First-principles data

At the r2SCAN+rVV10 level, an I atom (bonded to In of the surface) of reacted SiH2I2 (split into H2ISi (on As) and I (on In)) on bare In0.5Ga0.5As(110) (coverage 0.69 per nm²) (remark: the alloy is an ordered stand-in; other products may be lower) shows an I–In bond length to the surface of 2.73 Å and a vertical distance above the highest heavy atom of the adsorbate-free surface of 2.0 Å.